DFT results

| formula | system | method | remark | binding energy (positive if bound) relative to a free Cl atom (Fermi level at the VBM of amorphous InGaZnO4) [eV] | binding energy (positive if bound) relative to a free Cl atom (Fermi level at mid-gap of amorphous InGaZnO4) [eV] |
|---|---|---|---|---|---|
| an O vacancy with added Cl near the interface of amorphous SiO2 on amorphous InGaZnO4 | 1.2 Å into the amorphous InGaZnO4 from interface 2 | HSE06 | one site in one model; includes a wider rearrangement of the stack; a lower structure may be missing; not checked against measurements | 1.46 | 2.77 |